With PBEsol on HSE06 geometries, we obtain for the sulfur-manganese pair (S_N–Mn_Ga) in wurtzite gallium nitride (charge 0, spin 5/2, about Cs symmetry, nucleus: Ga with 4 N at 1.91 to 1.97 Å, 3.3 Å from the atom with the most spin) a quadrupole coupling eQVzz/h of ⁶⁹Ga of -11.7 MHz and a net spin on the atom (in its Voronoi cell) of 0.011 electrons. With PBEsol on HSE06 geometries, we obtain for the oxygen-tin pair (O_i–Sn_Ga) in beta-gallium oxide in No. 12 (charge 0, spin 1/2, on the Ga site with 6 O at a mean 2.00 Å, about C1 symmetry, nucleus: Ga with 6 O at 1.86 to 2.20 Å, 3.37 Å from the atom with the most spin) (remark: this charge is never the stable one) a quadrupole coupling eQVzz/h of ⁶⁹Ga of -23.8 MHz and a net spin on the atom (in its Voronoi cell) of -0.001 electrons.